r²SCAN+rVV10 with HSE06 band edges run on Fm-3m BaO(100)/P21/c Bi2O3(10-1) finished: valence offset (film less substrate) = 0.156 eV, conduction offset (film less substrate) = 0.322 eV
r²SCAN+rVV10 run on Fm-3m Ag(100) grown on I-42d AgAlS2(101) (remark: this method failed a lab check: work of separation) finished: work of separation = 1.22 J/m²